| Formula | Space group | Case | Method | Remark | Result |
|---|---|---|---|---|---|
| MoReS4 | Pm | sheet, 1 layer | optPBE-vdW | - | conduction band minimum below the vacuum level 4.54 eV |
| monoclinic S2 Se1 Sn2 Te1 | Pm | - | r²SCAN+D3(BJ) | - | unit-cell edge length a 6.230 Å; lattice constant b 3.826 Å; c lattice constant 6.602 Å; crystallographic density Dx 5.361 g cm⁻³; average nearest-neighbor distance 2.673 Å; Sn–neighbour distance averaged over the 6 closest atoms 2.705 Å |
| MgHfSn2 | R-3m | - | DFT-PBEsol | - | elastic constant C13 40.49 GPa; elastic constant C33 159.9 GPa; elastic constant C44 42.74 GPa; Hill-averaged Poisson ratio 0.286; longitudinal acoustic velocity (polycrystalline average) 3.936 km s⁻¹; S-wave velocity of the polycrystalline material 2.154 km s⁻¹ |
| hexagonal H1 I1 O1 Sr1 | P6_3mc | O_i⁰ center, cell size N_atoms = 32 | DFT-HSE06 | - | calculated largest gap near EF 3.487 eV; calculated energy gap between occupied and unoccupied states 3.487 eV |
| Hf4TaNb3N8 | Pm | W substituting for Hf (site 3 of 4), 1 in 8 | DFT-HSE06 | - | energy of substitution 3.23 eV |
| tetragonal Mn1 Ni4 Si6 | I-42m | - | MACE-MPA-0 (machine-learned potential) | - | mean atomic volume 13.5 Å3/atom |
| Zr4TiZn | Cmmm | neutral Ti-on-Zn antisite, 36-atom cell, from the pure elements | r²SCAN+rVV10 | - | formation energy 0.62 eV |
| pyrochlore lutetium digermanate | Fd-3m | Al_Ge center, sublattice concentration 1/8 | rev-vdW-DF2 | doubtful: it includes the strain energy of another functional's geometry | energy of substitution -1.93 eV |
| tetragonal F5 Mn1 Rb2 | P4/mmm | Mg_Mn center, sublattice concentration 1/4 | PBE0 | - | calculated energy gap between occupied and unoccupied states 3.105 eV; net spin magnetic moment per cell 3 μB; maximum local spin moment 3.468 μB |
| β-tellurium(VI) oxide | - | Rh_Te center, sublattice concentration 1/8 | r²SCAN+SOC | - | net spin magnetic moment per cell 2.985 μB; maximum local spin moment 1.219 μB; highest atom-resolved orbital moment mL in absolute value 0.008 μB |
| Sc3Ir2Co | P-3m1 | - | DFT-PBEsol | - | unit-cell edge length a 4.467 Å; c lattice constant 10.94 Å; crystallographic density Dx 10.16 g cm⁻³; average nearest-neighbor distance 2.712 Å; shortest interatomic contact 2.697 Å |
| tetragonal B2 Mo2 Ta1 | P4/mbm | Al_B center, sublattice concentration 1/12 | vdW-DF2 | - | density of states within about 0.4 eV of the Fermi energy 0.451 states/eV per atom |
| trigonal Fe1 K1 Mo2 O8 | P-3m1 | (10-10) slab, film thickness 9.8 Å | LDA+U | - | E_vac − E_VBM 5.35 eV |
| hexagonal Al1 C2 P1 V4 | P-6m2 | - | DFT-PBEsol | - | calculated energy band gap 0.00 eV |
| orthorhombic In1 Mg5 | Cmmm | Mg_In⁰ center, in the indium-rich limit, using a cell of 36 atoms | DFT-PBEsol | - | formation energy 0.57 eV |
| Au5Cu | P4/mmm | (110) surface, 4.0 Å film | r²SCAN+SOC | - | calculated energy band gap 0.00 eV |